First-principles data

With r²SCAN, we obtain for S4Se4V5 (C2/m) a bulk modulus B of 71 GPa.